Computed values

According to r²SCAN with HSE06 band edges, AuCu₃ on a 6H-SiC(000-1) substrate (remark: this method failed its lab check) has a Schottky barrier Φ_n of 1.11 eV and a Schottky barrier Φ_p of 1.80 eV. According to r²SCAN+rVV10 with HSE06 band edges, NbGa₃(101) on CaBr₂(010) (remark: this method failed a lab check: a barrier's change between two metals on one substrate) has a Schottky barrier Φ_n of 2.62 eV and a Schottky barrier Φ_p of 3.26 eV. According to r²SCAN+rVV10 with HSE06 band edges, monolayer InSe on Ti(10-11) (remark: the sheet didn't stay whole; this method failed a lab check: a barrier's change between two contacts, against spectra) has a Schottky barrier Φ_n of 0.905 eV and a Schottky barrier Φ_p of 1.507 eV. At the r²SCAN+rVV10 with HSE06 band edges level, the Bi(01-12)/1L ZrS₃ junction (remark: this method failed a lab check: a barrier's change between two contacts, against spectra) shows a Schottky barrier Φ_n of 0.113 eV and a Schottky barrier Φ_p of 1.911 eV.